DFT results

triclinic Mg1 O7 S2 (P-1, #2); r2SCAN; heat capacity per unit mass at constant volume and 298 K 0.774 J/g·K
monoclinic Ce1 Li2 Mg1 Se4 (P2/m, #10); r2SCAN; heat capacity per unit mass at constant volume and 298 K 0.385 J/g·K
orthorhombic Pr2 S5 Zr1 (Pnma, #62); r2SCAN; heat capacity per unit mass at constant volume and 298 K 0.343 J/g·K
tetragonal Bi1 Ca2 O1 Sb1 Sr2 (I4mm, #107); r²SCAN+rVV10; heat capacity per unit mass at constant volume and 298 K 0.274 J/g·K
tetragonal Al2 Mg1 N4 Si1 (I-42m, #121); r2SCAN; heat capacity per unit mass at constant volume and 298 K 0.734 J/g·K
zincblende GaSb (F-43m, #216); r²SCAN+rVV10; heat capacity per unit mass at constant volume and 298 K 0.248 J/g·K
NbS3-I; r²SCAN+rVV10; heat capacity per unit mass at constant volume and 298 K 0.452 J/g·K
monoclinic Al1 Bi1 S3 (P21/c, #14); r²SCAN+rVV10; heat capacity per unit mass at constant volume and 298 K 0.335 J/g·K